Calculated properties

LDA gives Mg2RuIn2Ga (C2/m) (remark: doubtful: it includes the strain energy of another functional's geometry) a formation energy referenced to the R-3m phases of Mg2RuGa3 and Mg2RuIn3 of 14.52 meV per atom.
OFR2 predicts that Mg2RuInGa2 (C2/m) (remark: doubtful: the cell and its end members may not have kept one structure) has a formation energy referenced to the R-3m phases of Mg2RuGa3 and Mg2RuIn3 of 20.46 meV per atom.